First-principles data

Crystal & Space group & Case & Theory & Calculated energy gap [eV] \\
\hline
CdCa$_{2}$S$_{3}$ & No. 71 & - & HSE06 & 1.61 \\
AlBN$_{2}$ & No. 26 & (100)-plane biaxial strain: -3.6%, cell clamped out of plane & HSE06 & 6.12 \\
TiPt2Se6 & P-3m1 & - & LDA (VWN) & 0.00 \\
AgAu & No. 51 & - & r2SCAN-L & 0.00 \\